Compound & Space group & Case & Functional & Remark & Result \\
\hline
SbAs & R3m & - & r2SCAN meta-GGA & doubtful: it includes the strain energy of another functional's geometry & energy of mixing from Sb and As in the R-3m structure -11.08 meV/atom \\
AgIn & C2/m & (100) surface, film thickness 7.2 Å & WC & - & work function 4.3 eV \\